Simulation summary

formula, theory, remark, grain boundary energy [J/m²]
(10-16)[1-210] symmetric tilt grain boundary in hcp Zr, RPBE, the same calculation in r2SCAN missed its lab check, 0.669